DFT results

Calculations on MgCd₂Be₂Te₅ (space group I-4m2) (+2.25% shear deformation between [001] and [110]) with r2SCAN yield a lowest zone-center optical phonon frequency (negative if imaginary) of 31.46 cm⁻¹, an average electronic part of the relative permittivity of 6.726 and a static refractive index n(0) averaged over directions of 2.593.
Calculations on GaSnO2 (space group R-3m) with r2SCAN (remark: doubtful) yield an ωp ∥ c of 1.600 eV and a ρ0 × λ (∥ c) of 203.5 10⁻¹⁶ Ω m².